DFT results

crystal  space group  theory  volume [Å³ per atom]
Al1 Rb1 Si1  No. 187  AM05  30.1
O6 Pb1 Sn1 Ti2  No. 107  vdW-DF2  14.8
Ga1 Mg1 Y1 Zn2  No. 119  LDA  18.1
In1 Se4 Ta1  No. 13  SevenNet-l3i5 (machine-learned potential)  25.6